DFT results

zinc-blende AlN by HSE06@PBE → calculated band gap 4.62 eV [lab value: band gap = 5.34 eV (zinc blende, indirect)]
rhombohedral Ga7P5As2 (R3m), +3% biaxial strain in the (10-10) plane, other dimensions held by revPBE+D3 → calculated band gap 0.61 eV
cubic Pb3CdCs4Br12 (Im-3m) by PBEsol → calculated band gap 1.40 eV
trigonal Al2PtCo (P3m1) by PBEsol → calculated band gap 0.00 eV
trigonal NbTi2CN2 (P-3m1), -4.5% biaxial strain in the (0001) plane by r2SCAN → calculated band gap 0.00 eV
Zr2TiO6 (P-3m1), at 12 GPa by BLYP → calculated band gap 2.03 eV
SnTe, two-dimensional structure by HSE06@PBE (remark: doubtful: the k-points may have missed a band edge, or a crossing of bands) → calculated band gap 0.91 eV
rhombohedral ordered InP0.25As0.75 (R3m), -2.4% uniaxial strain along [11-20] by r2SCAN → calculated band gap 0.17 eV
trigonal Co2Fe (P-3m1) by MS2 → calculated band gap 0.00 eV
Na3LiZn2S4 (Imm2), +2.4% uniaxial strain along [100] by HSE06@PBE → calculated band gap 2.55 eV
trigonal In2Pb2Se5 (P-3m1), on the lattice of Pb2Bi2Se5 by GW (G0W0@PBEsol) → calculated band gap 0.61 eV
Ga2Te2Se, two-dimensional structure by GLLB-SC → calculated band gap 1.02 eV
tetragonal GaBP2 (P-4m2), -2% biaxial strain in the (001) plane by LDA → calculated band gap 0.00 eV
orthorhombic Cr2OSI2 (Pmm2) by r2SCAN+rVV10 → calculated band gap 0.58 eV
BaZnOSe (Pm) by PBE → calculated band gap 0.97 eV
trigonal AlGaScN3 (P3m1), on the lattice of ScInAlN3 by PBEsol → calculated band gap 1.33 eV
GaInAl2TeSe3, two-dimensional structure, +1% biaxial strain in its plane by PBE0@PBE → calculated band gap 3.28 eV
trigonal ZnMgSSe (P3m1) by revPBE → calculated band gap 1.79 eV
monoclinic NbInO2S2 (P2_1), +1.6% biaxial strain in the (001) plane, other dimensions held by PBE → calculated band gap 1.48 eV
tetragonal TaAlO4 (P-4m2) by GW (G0W0@PBE) → calculated band gap 4.69 eV
MnZn4 (Im-3m) by PW91 (remark: not the ground state) → calculated band gap 0.00 eV
beta-Sn (I4_1/amd), +3% biaxial strain in the (001) plane by PBEsol → calculated band gap 0.00 eV [lab value: unstrained Sn (I41/amd): band gap = 0 eV (a metal, no gap)]
rhombohedral InScO3 (R-3c) by PW91 → calculated band gap 2.03 eV
monoclinic Cu4Na2S3 (C2/m), -2.4% biaxial strain in the (010) plane by LDA → calculated band gap 0.00 eV